First-principles data

formula	system	method	remark	result
gas-phase electron-impact dissociative ionization CHCl2Br + e⁻ → Br⁺ + CHCl2 + 2e⁻	-	CCSD(T)//ωB97X-D3(BJ)	-	thermochemical threshold Eth(0 K) 14.16 eV
amorphous In-Ga-Zn oxide (In:Ga:Zn = 1:3:6)	O atom (bonded to 1 In and 3 Zn; 3.24 Å from the defect) at an O vacancy holding one H (charge +1; as H on metal; the missing O was bonded to 1 In, 1 Ga and 1 Zn; nearest metals Ga at 2.0 Å, Zn at 2.3 Å, In at 2.7 Å, Zn at 3.3 Å and Zn at 3.5 Å)	r2SCAN	not checked against measurements; a learned potential made the glass; includes a lasting rearrangement of the glass; without the cell's charged background, about 0.2 eV higher per unit of positive charge; with the core hole its sign may differ	initial-state chemical shift of the O 1s binding energy from its mean in the defect-free film 0.21 eV; initial-state O 1s core-level shift (CLS) from the same atom's binding energy in the pristine structure 0.26 eV
Al adatom on CuAl(20-1) (C2/m, Al/Cu termination)	ideal cut, cell with β = 125°	RPBE + transition-state theory with r2SCAN vibrations	the same calculation in r2SCAN missed its lab check on pure metals' adatoms; another, rearranged cut of this plane is lower; this ideal face wouldn't be stable in equilibrium	base-10 logarithm of the defect diffusion coefficient (cm²/s) parallel to [0-10] at 300 °C -8.1
gaseous HNSi	name: iminosilylene	ωB97M-V without VV10//ωB97X-D3(BJ)	-	net dipole moment 0.56 D; isotropic static electronic polarizability 5.45 Å^3
atomic F adsorbed on Si-terminated ZrSi2(021) (axes c < a < b)	-	r2SCAN+rVV10//rev-vdW-DF2	the same calculation in rev-vdW-DF2 missed its lab check on binding energies	adsorption Gibbs free energy ΔG_ads(T, p) at T = 200 °C and p = 10 Pa, harmonic approximation -4.26 eV; adsorption Gibbs free energy ΔG_ads(T, p) at T = 300 °C and p = 10 Pa, harmonic approximation -4.05 eV; adsorption Gibbs free energy ΔG_ads(T, p) at T = 400 °C and p = 10 Pa, harmonic approximation -3.84 eV
H-terminated Si(001)-(2×1) except at the reaction site	reaction SnH3* → SnH* + H2(g) (elimination from an adsorbed fragment; the group's H leaves with one of its own H atoms) at the two atoms of one dimer (Si-SnH3 and Si-H), A = 2.36 nm² per surface cell	r2SCAN+rVV10	the surface rearranged as it relaxed	transition-state interatomic distance of the H–H bond made in the reaction 1.21 Å; TS bond length of the shorter of the two Sn–H bonds that are cleaved 1.87 Å; R(Sn-H) in the transition-state geometry, longer of the two bonds broken 1.96 Å; lower bound on the imaginary frequency of the transition state 1094 1/cm
clean Pt(111)	reaction MoCl5 → MoCl4* + Cl* at a full inhibitor layer of acetylacetone (enol) (bound by Hacac → C5H7O2* + ½ H2; 2.4 per nm²), A = 1.67 nm² per cell	rev-vdW-DF2//r2SCAN+rVV10	not checked against measurements; a higher saddle may lie on the way; a surface atom is drawn up, over an unknown barrier; an unconfirmed saddle; the inhibitors move aside, over an unknown barrier	transition-state energy referenced to the reactants at infinite separation 1.33 eV; transition-state energy relative to the adsorbed state 2.00 eV; ΔETS, inhibited minus uninhibited surface, each at its best site 3.68 eV
CH3I adsorbed on the Ir (111) facet	-	detailed balance with unit sticking on rev-vdW-DF2	this method missed its lab check on binding energies	base-10 logarithm of the desorption rate constant in s⁻¹ at 200 °C 4.8; base-10 logarithm of the desorption rate constant in s⁻¹ at 300 °C 6.5; base-10 logarithm of the desorption rate constant in s⁻¹ at 400 °C 7.8